BiSeO (I4/mmm) by hybrid DFT (HSE06) => computed VBM–CBM gap 1.06 eV
BiIrTi6 (Pm-3), (001) biaxial strain, ε_∥ = +1.5%, ε_⊥ = 0 by hybrid DFT (HSE06) => lowest zone-center optical phonon frequency (negative if imaginary) 89.49 1/cm
AlCuSeTe (Cc) by DFT (r2SCAN) => hole conductivity effective mass (directional harmonic mean) 0.356 m0
MoPt2Cu (P4/mmm) by hybrid DFT (HSE06) => lowest zone-center optical phonon frequency (negative if imaginary) 98.89 1/cm
SnTi2S5Se (P3m1) by optB86b-vdW => computed VBM–CBM gap 0.00 eV
In4PAsSb2 (Pmm2) by HSE03 => computed direct band gap 0.180 eV
ThAg2Rb2O4 (C2/m) by DFT-PBEsol => formation enthalpy -1.73 eV per atom
Mn2Fe3 (Fmmm) by DFT-PBEsol => a-axis lattice constant 2.768 Å, unit cell dimension b 3.920 Å, lattice parameter c 19.77 Å, ρ 8.587 g/cm^3, mean nearest-neighbor separation 2.385 Å, minimum distance from Mn to its nearest neighbors 2.364 Å